Computed values

Compound & Space group & Method & Remark & Calculated E_gap with SO coupling [eV] \\
\hline
TbSb & Fm-3m & r²SCAN+rVV10 & 4f levels left out & 0.00 \\
SnPdNiZr & F-43m & DFT (r2SCAN) & - & 0.00 \\
IrO2F & Cc & hybrid DFT (HSE06) & - & 0.00 \\
La2CaTe3 & P-3m1 & hybrid DFT (HSE06) & - & 0.00 \\
Ir2Rh2FeY2B4 & Fmmm & DFT (r2SCAN) & - & 0.00 \\
Au2SrSi & Cmcm & DFT (r2SCAN) & - & 0.00 \\
YPdSn & Pnma & DFT (r2SCAN) & - & 0.00 \\
K3Pt2S4 & Cmcm & r²SCAN+rVV10 & - & 0.00 \\
Al3W2Y4C3 & C2/c & DFT (r2SCAN) & - & 0.00 \\
CoHf2As & P21/m & DFT (r2SCAN) & - & 0.00 \\
PtSc4 & I4/m & DFT (r2SCAN) & - & 0.00 \\
Ta5Ge3C & P63/mcm & DFT (r2SCAN) & - & 0.00 \\
VW3Mo6 & P21/m & DFT (r2SCAN) & - & 0.00 \\
GaAuBa2P & P21/m & r²SCAN+rVV10 & - & 0.00 \\
YAu3 & Pm-3n & hybrid DFT (HSE06) & - & 0.00 \\
BiBa4SbN & I4mm & r²SCAN+rVV10 & - & 0.00 \\
WTi & P21/m & DFT (r2SCAN) & - & 0.00 \\
Pt3Pd & I4/mmm & DFT (r2SCAN) & - & 0.00 \\
Ge2SbO6 & C2/c & hybrid DFT (HSE06) & - & 0.00 \\
Ir2MgGe & Fm-3m & DFT (r2SCAN) & - & 0.00 \\
Rh2InTe & P21/c & DFT (r2SCAN) & - & 0.00 \\
La3CaBa4Te8 & R-3m & r²SCAN+rVV10 & - & 0.00 \\
Mg6Pt5Zn & P2/m & DFT (r2SCAN) & - & 0.00 \\
SiBiP & Cc & hybrid DFT (HSE06) & - & 0.00 \\
Cm(CO3)2 & Cc & DFT (r2SCAN) & - & 0.00 \\
V4AmY3O16 & C222 & DFT (r2SCAN) & - & 0.55 \\
PtRh2Sb & P4/mmm & DFT (r2SCAN) & - & 0.00 \\
BaPt5Ge2 & Immm & DFT (r2SCAN) & - & 0.00 \\
ordered CaIrIn1.5Al0.5 & Cm & DFT (r2SCAN) & - & 0.00 \\
Al3RuHf & Pm-3m & DFT (r2SCAN) & - & 0.00 \\
Tl2CuICl3 & Immm & r²SCAN+rVV10 & - & 0.00 \\
Pt2La6C & P21/c & DFT (r2SCAN) & - & 0.00 \\